First-principles data

When a neutral aluminum-site vacancy (V_Al) in LiNiAlBr6 in #146 (aluminum-rich environment) is calculated with r²SCAN, the defect formation energy is 7.00 eV.